First-principles data

ZrC5H5Br3 [No. 2], hole transport by r2SCAN with spin–orbit coupling => Seebeck coefficient (1e+18 cm⁻³ doping, 300 K) 615 μV/K, Seebeck coefficient (1e+19 cm⁻³ doping, 300 K) 418 μV/K, Seebeck coefficient (1e+20 cm⁻³ doping, 300 K) 228 μV/K, Seebeck coefficient (1e+21 cm⁻³ doping, 300 K) 76 μV/K
Bi2Ba5OSe [No. 123], free carriers (electrons) by r2SCAN with spin–orbit coupling (remark: The undoped crystal's own electrons and holes change the coefficient by 10 μV/K or more up to 10¹⁸ per cm³ at 600 K and up to 10¹⁹ at 900 K, and the second set's often at heavier doping and lower temperature too. Those values, of which some even have their sign reversed, hang on the gap, and on giving electrons and holes the same relaxation time. r2SCAN usually makes a gap too narrow. HSE06 gives these bands a gap of 0.44 eV) => Seebeck coefficient (1e+18 cm⁻³ doping, 300 K) -325 μV/K, Seebeck coefficient (1e+19 cm⁻³ doping, 300 K) -150 μV/K, Seebeck coefficient (1e+20 cm⁻³ doping, 300 K) -49 μV/K, Seebeck coefficient (1e+21 cm⁻³ doping, 300 K) -44 μV/K